GaP, substitutional Rh impurity at the Ga site (Rh_Ga), total spin moment of 1 μB in the +1 charge state and 0 μB in the 0 charge state | HISS (remark: the spin is unsure; a lower electronic state was found; other motions may carry the capture; the carrier changes its orbital on the way; such barriers missed their lab check, and real ones can be far lower) | Marcus capture barrier (electron capture at charge +1): 2.42 eV
Si, substitutional Sn adjacent to interstitial N (Sn_Si–N_i), total spin moment of 0 μB in the +1 charge state and 1 μB in the 0 charge state | HISS (remark: such barriers missed their lab check, and real ones can be far lower) | Marcus capture barrier (electron capture at charge +1): 0.50 eV | classical capture barrier from the configuration-coordinate curves (hole capture at charge 0): 1.36 eV | Marcus capture barrier (hole capture at charge 0): 0.85 eV
ZnGaInO4 [P2/m, no. 10], substitutional Al impurity at the Ga site adjacent to interstitial O (Al_Ga–O_i), cation-ordered cell, M = 0 μB at charge +2, M = 1 μB at charge +1 | HISS (remark: one vibration describes it poorly; the carrier changes its orbital on the way; from an extrapolated curve; such barriers missed their lab check, and real ones can be far lower) | Marcus capture barrier (electron capture at charge +2): 0.06 eV | Marcus capture barrier (hole capture at charge +1): 0.60 eV
bixbyite In2O3, substitutional C impurity at the O site adjacent to interstitial H (C_O–H_i), total spin moment of 1 μB in the 0 charge state and 0 μB in the -1 charge state | DD-r2SCAN (remark: one charge is never the lowest (negative U); the carrier changes its orbital on the way; the host also self-traps holes; such barriers missed their lab check, and real ones can be far lower) | Marcus capture barrier (hole capture at charge -1): 0.84 eV
zinc-blende Si0.5Ge0.5, substitutional P impurity at the Ge site adjacent to a vacancy on the Si sublattice (P_Ge–V_Si), ordered compound, not a random alloy, M_tot(q = +1) = 0 μB, M_tot(q = 0) = 1 μB | DFT-r2SCAN (remark: the carrier changes its orbital on the way; one charge would lose its carrier to a band; such barriers missed their lab check, and real ones can be far lower) | Marcus capture barrier (electron capture at charge +1): 1.91 eV | classical capture barrier from the configuration-coordinate curves (hole capture at charge 0): 0.03 eV | Marcus capture barrier (hole capture at charge 0): 0.03 eV
beta-Si3N4 [P63/m, no. 176], substitutional C impurity at the Si site adjacent to a vacancy on the N sublattice (C_Si–V_N), N sublattice position coordinated by 3 Si atoms, mean separation 1.73 Å, total spin magnetization 0 μB (charge state +3), 1 μB (charge state +2) | DFT-r2SCAN (remark: one charge is never the lowest (negative U); the carrier changes its orbital on the way; from an extrapolated curve; such barriers missed their lab check, and real ones can be far lower) | Marcus capture barrier (electron capture at charge +3): 0.94 eV | Marcus capture barrier (hole capture at charge +2): 0.26 eV
alpha-Al2O3 [R-3c], C on Al's site next to a vacancy of O, net spin 0 μB at charge +3 and 1 μB at charge +2, in a metastable form at charge +3 | DD-r2SCAN (remark: one charge is never the lowest (negative U); the carrier changes its orbital on the way; such barriers missed their lab check, and real ones can be far lower) | Marcus capture barrier (electron capture at charge +3): 1.09 eV | classical capture barrier from the configuration-coordinate curves (hole capture at charge +2): 0.42 eV | Marcus capture barrier (hole capture at charge +2): 0.28 eV
α-quartz SiO2 [P3221], C on O's site next to interstitial Cu, net spin 2 μB at charge +1 and 1 μB at charge 0 | DFT-HSE06 (remark: the spin is unsure; one vibration describes it poorly; such barriers missed their lab check, and real ones can be far lower) | Marcus capture barrier (electron capture at charge +1): 2.43 eV | Marcus capture barrier (hole capture at charge 0): 0.75 eV
C [Fd-3m, no. 227], substitutional Sc (Sc_C), total spin moment of 1 μB in the 0 charge state and 0 μB in the -1 charge state | DFT-r2SCAN (remark: the carrier changes its orbital on the way; such barriers missed their lab check, and real ones can be far lower) | Marcus capture barrier (hole capture at charge -1): 0.88 eV
InP, interstitial P (P_i), total spin moment of 0 μB in the +3 charge state and 1 μB in the +2 charge state | HISS (remark: one charge is never the lowest (negative U); one vibration describes it poorly; such barriers missed their lab check, and real ones can be far lower) | Marcus capture barrier (electron capture at charge +3): 0.13 eV | classical capture barrier from the configuration-coordinate curves (hole capture at charge +2): 0.08 eV | Marcus capture barrier (hole capture at charge +2): 0.07 eV
rutile GeO2 [P42/mnm], N on O's site, net spin 1 μB at charge +4 and 0 μB at charge +3, in a metastable form at charge +3 | DFT-HSE06 (remark: it has rearranged away from the named sites; the same atoms are lower as another defect; one charge is never the lowest (negative U); such barriers missed their lab check, and real ones can be far lower) | Marcus capture barrier (electron capture at charge +4): 0.35 eV | classical capture barrier from the configuration-coordinate curves (hole capture at charge +3): 0.17 eV | Marcus capture barrier (hole capture at charge +3): 0.17 eV
monoclinic ZrO2, substitutional N impurity at the O site (N_O), O sublattice position coordinated by 3 Zr atoms, mean separation 2.09 Å, total spin magnetization 1 μB (charge state +4), 0 μB (charge state +3), metastable state of the +3 defect | DFT-HSE06 (remark: it has rearranged away from the named sites; one charge is never the lowest (negative U); other motions may carry the capture; such barriers missed their lab check, and real ones can be far lower) | Marcus capture barrier (electron capture at charge +4): 0.41 eV
monoclinic HfO2, substitutional Si impurity at the Hf site adjacent to interstitial H (Si_Hf–H_i), total spin moment of 0 μB in the +1 charge state and 1 μB in the 0 charge state | DFT-r2SCAN (remark: one charge is never the lowest (negative U); one vibration describes it poorly; the host also self-traps holes; from an extrapolated curve; such barriers missed their lab check, and real ones can be far lower) | Marcus capture barrier (hole capture at charge 0): 0.16 eV
3C-SiC, substitutional Mg impurity at the Si site (Mg_Si), total spin moment of 2 μB in the 0 charge state and 1 μB in the -1 charge state | DD-r2SCAN (remark: the carrier changes its orbital on the way; such barriers missed their lab check, and real ones can be far lower) | Marcus capture barrier (electron capture at charge 0): 1.22 eV | Marcus capture barrier (hole capture at charge -1): 0.27 eV
wurtzite AlN [P63mc], S on N's site next to a vacancy of Al, net spin 2 μB at charge 0 and 1 μB at charge -1, in a metastable form at charge -1 | DFT-HSE06 (remark: the carrier changes its orbital on the way; such barriers missed their lab check, and real ones can be far lower) | Marcus capture barrier (hole capture at charge -1): 0.55 eV
Si2N2O [Cmc21, no. 36], substitutional P impurity at the Si site (P_Si), total spin moment of 0 μB in the -1 charge state and 1 μB in the -2 charge state | DFT-r2SCAN (remark: it has rearranged away from the named sites; one charge is never the lowest (negative U); other motions may carry the capture; from an extrapolated curve; such barriers missed their lab check, and real ones can be far lower) | Marcus capture barrier (hole capture at charge -2): 1.28 eV
cubic Y2O3 [Ia-3], interstitial H, net spin 1 μB at charge 0 and 0 μB at charge -1, in a metastable form at charge 0 | DFT-HSE06 (remark: one charge is never the lowest (negative U); the host also self-traps holes; such barriers missed their lab check, and real ones can be far lower) | Marcus capture barrier (hole capture at charge -1): 0.03 eV
cubic BAs [F-43m, no. 216], substitutional Sc impurity at the B site (Sc_B), total spin moment of 1 μB in the +1 charge state and 0 μB in the 0 charge state | DD-r2SCAN (remark: it has rearranged away from the named sites; other motions may carry the capture; from an extrapolated curve; such barriers missed their lab check, and real ones can be far lower) | Marcus capture barrier (electron capture at charge +1): 1.08 eV
beta-Ga2O3, substitutional P impurity at the O site (P_O), O sublattice position coordinated by 4 Ga atoms, mean separation 2.01 Å, total spin magnetization 0 μB (charge state +5), 1 μB (charge state +4) | DFT-r2SCAN (remark: it has rearranged away from the named sites; the same atoms are lower as another defect; one charge is never the lowest (negative U); an unsure charge correction; the host also self-traps holes; from an extrapolated curve; such barriers missed their lab check, and real ones can be far lower) | Marcus capture barrier (hole capture at charge +4): 0.00 eV
GaN, substitutional Fe impurity at the Ga site adjacent to a vacancy on the Ga sublattice (Fe_Ga–V_Ga), total spin moment of 3 μB in the +1 charge state and 2 μB in the 0 charge state | DFT-HSE06 (remark: the spin is unsure; may be a broken-symmetry spin state; the carrier changes its orbital on the way; such barriers missed their lab check, and real ones can be far lower) | Marcus capture barrier (hole capture at charge 0): 0.06 eV
h-BN [P63/mmc], Be on B's site, net spin 1 μB at charge 0 and 0 μB at charge -1 | DD-r2SCAN (remark: such barriers missed their lab check, and real ones can be far lower) | Marcus capture barrier (hole capture at charge -1): 0.33 eV
zinc-blende AlAs [F-43m], vacancy of As, net spin 1 μB at charge +2 and 0 μB at charge +1 | DFT-r2SCAN (remark: one charge is never the lowest (negative U); from an extrapolated curve; such barriers missed their lab check, and real ones can be far lower) | Marcus capture barrier (hole capture at charge +1): 0.15 eV
zinc-blende GaAs [F-43m], S on As's site next to interstitial H, net spin 0 μB at charge +2 and 1 μB at charge +1, in a metastable form at charge +2 | DD-r2SCAN (remark: one charge is never the lowest (negative U); the pair isn't bound at some charges; the carrier changes its orbital on the way; such barriers missed their lab check, and real ones can be far lower) | Marcus capture barrier (electron capture at charge +2): 0.01 eV | classical capture barrier from the configuration-coordinate curves (hole capture at charge +1): 0.04 eV | Marcus capture barrier (hole capture at charge +1): 0.02 eV
HfZrO4 [Pc], Mg on Hf's site next to a vacancy of O, on the O site with 2 Hf + 1 Zr neighbours at a mean 2.11 Å, net spin 0 μB at charge +2 and 1 μB at charge +1 | DFT-HSE06 (remark: one charge is never the lowest (negative U); one vibration describes it poorly; the host also self-traps holes; from an extrapolated curve; such barriers missed their lab check, and real ones can be far lower) | Marcus capture barrier (hole capture at charge +1): 0.36 eV